TaV2Si6 [C222], neutral V vacancy, 36-atom cell, from the pure elements by DFT-PBEsol -> formation energy 3.40 eV
TiNb4 [C2/m] by DFT-r2SCAN -> a-axis lattice constant 13.82 Å, lattice constant b 4.610 Å, cell parameter along the c axis 2.829 Å, calculated density 7.821 g/cm3, average nearest-neighbour interatomic distance 2.809 Å, cell angle beta (conventional cell) 98.85 degrees
Ag9Cu [P4/mmm] by DFT-PBEsol -> N(E) within ~0.2 eV of E_F 0.278 states/eV per atom, modulus of rigidity (Hill average) 38.56 GPa, aggregate Young's modulus Y (VRH) 104.7 GPa, stiffness matrix element C11 186.8 GPa, stiffness matrix element C12 71.93 GPa, stiffness matrix element C13 109.8 GPa
Nb11Mo(010) slab [Cmmm], 13.8 Å film by r²SCAN+D3(BJ)-ATM -> N(E) within ~0.2 eV of E_F 1.272 states/eV per atom
L12 ZrRh3 [Pm-3m], Na at the Zr position (Na_Zr), 1 in 8 by v2-sregTM -> N(E) within ~0.4 eV of E_F 0.902 states/eV per atom
YAu2Al4Si [P4/nmm], neutral antisite Au on the Si sublattice (Au_Si), 32-atom cell, from the pure elements by PET-OMat-S (machine-learned potential) -> formation energy -0.46 eV
HfAu4Ga(100) slab [Cmmm], 7.3 Å film by DFT-PBEsol -> surface energy γ 1.16 J/m²
TiSn3S8 [P2/m], 2D slab, 1 layer by DFT-r2SCAN -> calculated energy gap 0.82 eV